Simulation summary

* H2LiNSr2 [Pnma], hole-type charge carriers: r²SCAN with spin–orbit coupling (remark: The holes are so heavy that they may hop rather than move in bands, which the calculation assumes) Seebeck coefficient at 300 K and a carrier concentration of 1e+18 cm⁻³ 842 μV/K, Seebeck coefficient at 300 K and a carrier concentration of 1e+19 cm⁻³ 643 μV/K, Seebeck coefficient at 300 K and a carrier concentration of 1e+20 cm⁻³ 445 μV/K, Seebeck coefficient at 300 K and a carrier concentration of 1e+21 cm⁻³ 244 μV/K
* Hf2NbTe2 [I4/mmm]: PBEsol with spin–orbit coupling EPC constant λ 0.33, proportion of the total e-ph coupling strength λ carried by the three lowest-lying branches 25 %, T_c 0.00 K, T_c (anisotropic) 0.00 K, phonon-enhanced Sommerfeld coefficient 7.2 mJ/(K² mol of formula units), DOS at E_F summed over both spin channels 0.46 per eV per atom
* Pt2Se3S [P-3m1], at 600 K: r²SCAN+rVV10 lattice thermal conductivity κ_L 16 W/m-K, phonon thermal conductivity of the isotopically pure crystal 16 W/m-K, lattice thermal conductivity at a crystallite size of 100 nm 9.3 W/m-K, phonon thermal diffusivity 8.0 mm²/s, constant-volume heat capacity 1.96 MJ/(m³ K), anharmonic linewidth/frequency (heat-capacity-weighted, %) 0.77
* BiCuO3 [Pnma]: DFT (r2SCAN) total (electronic + ionic) dielectric constant 16.2